Computed values

Task: estimate the hybrid DFT (HSE06) result for AgTeCl$_2$F$_4$ (space group I4/mmm, no. 139) (remark: doubtful: it includes the strain energy of another functional's geometry).
Answer: energy of mixing ΔE$_{mix}$ (reference states: AgTeF$_6$ and AgTeCl$_6$, both in space group Fm$\bar{3}$m) -11.22 meV per atom